First-principles data

When La1 Mn2 Rh1 (space group Ama2) is calculated with PBE, the net magnetization is 0.00 μB per atom.

We ran GFN1-xTB (tight binding) on ordered Sn<sub>0.625</sub>Ge<sub>0.375</sub> (space group P-43m) and found that its polycrystalline shear modulus in the Voigt-Reuss-Hill approximation is 20.99 GPa, its VRH-averaged elastic modulus E is 56.70 GPa, its C<sub>11</sub> is 82.91 GPa, its C<sub>12</sub> is 53.48 GPa, its C<sub>44</sub> is 26.63 GPa and its ν<sub>H</sub> is 0.351.